Simulation summary

r2SCAN on r2SCAN+rVV10 geometries predicts that an Al atom (in C4H10Al; bonded to 2 C, and to 2 O of the surface) of reacted AlEt3 (split into C4H10Al (on O) and C2H5 (on Ga)) on bare a-InGaZnO<sub>4</sub> surface (coverage 0.86 × 10¹⁴ cm⁻²) (remark: one small patch, and a learned potential made the glass; other products may be lower) has a Bader charge on Al in the ground state of 2.35 e, a final-state partial charge on Al from Bader analysis, including the charge of the core hole of 2.55 e and a Bader electron gain ΔN of the adsorbate in response to core ionization (overestimates the transferred charge) of 0.26.

optB88-vdW//rev-vdW-DF2 gives C<sub>2</sub>H<sub>6</sub>* → C<sub>2</sub>H<sub>5</sub>* + H* on Ru/Si-terminated RuSi(110) with the CsCl structure (remark: the same calculation in rev-vdW-DF2 missed its lab check) an intrinsic activation energy of the surface step, from the adsorbed reactant of 1.10 eV and an apparent activation energy relative to the gas-phase reactant of 0.80 eV.

LAK on r2SCAN geometries predicts that an O atom (bonded to 1 In, 1 Ga and 1 Zn; 1.85 Å from the defect) at interstitial H (charge -1; as a hydroxyl; nearest metals Zn at 2.5 Å, In at 2.7 Å, Ga at 2.8 Å, In at 2.8 Å and In at 3.0 Å) in amorphous In-Ga-Zn oxide (In:Ga:Zn = 1:3:2) (remark: such values missed their lab check; a learned potential made the glass; metals trap two of the electrons, and in HSE06 such forms are almost never as stable as charge +1; includes a lasting rearrangement of the glass) has a nuclear quadrupole coupling constant C_Q of ¹⁷O of 3.25 MHz.

r2SCAN + T-matrix and Boltzmann transport predicts that the P<sub>Al</sub> defect in aluminum arsenide (neutral charge state) (remark: this method missed its lab check) has a lattice contribution to the thermal conductivity at 300 K with 1 × 10¹⁷ defects per cm³ of 99.5 W/mK, a k<sub>L</sub> (300 K, defect conc. 1e18 cm⁻³) of 92.4 W/mK, a lattice thermal conductivity at 300 K for a defect concentration of 1 × 10¹⁹ cm⁻³ of 65.0 W/mK, a lattice thermal conductivity at 300 K for a defect concentration of 1 × 10²⁰ cm⁻³ of 26.4 W/mK and a phonon heat conductivity for 1 × 10²¹ defects per cubic centimeter at 300 K of 7.71 W/mK.

DFT-PBEsol gives titanium-doped HfO<sub>2</sub> in the polar Pca2_1 phase, Ti on 25% of cation sites (0 GPa, one Hf<sub>24</sub>Ti<sub>8</sub>O<sub>64</sub> quasirandom supercell, spatially uniform +P to −P switching, tetragonal pathway) (remark: the same calculation in r2SCAN+rVV10 missed its lab check; the tetragonal structure is no minimum here, so the path may pass by others; real films switch at far lower fields) a forward intrinsic coercive field (maximum-slope estimate from the switching path) of 14.3 MV/cm and an intrinsic coercive field from max. dE/dP along the path, backward switching of 13.0 MV/cm.

rev-vdW-DF2 on r2SCAN+rVV10 geometries gives one NH3 molecule in H-containing amorphous SiBCN (8 at.% H, simulated as Si<sub>28</sub>B<sub>24</sub>N<sub>54</sub>C<sub>8</sub>H<sub>10</sub>) (most favorable site in one cell, center to nearest glass atom 1.88 Å before insertion, shortest contact after insertion 1.57 Å for N–B) (remark: not checked against measurements; the glass is a bond-switching model; for the intact gas, which may also react with the glass) an incorporation energy E<sub>inc</sub> (free-gas reference, negative means bound) of -1.13 eV.

r2SCAN + spin-orbit coupling gives orthorhombic Rb<sub>2</sub>Zn<sub>5</sub>Sb<sub>4</sub> (space group Cmcm, orthorhombic) (after r2SCAN structural relaxation, unit cell with b < a < c) (remark: without dispersion, so weakly bound layers or chains may lie too far apart; its Fermi surface is small, so slight doping could change this greatly; it has a gap, or nearly one, in some functional, so may be no metal) an average Fermi velocity of 4.95 ×10⁵ m/s.

r2SCAN with semicore states gives a Zn atom (bonded to 4 O at 1.90 to 2.10 Å) in a-InGaZnO (In:Ga:Zn = 5:1:3) (non-defective cell, melt-quench realization 3) (remark: such values missed their lab check; a learned potential made the glass) a zinc-67 quadrupolar coupling C_Q of 24.6 MHz.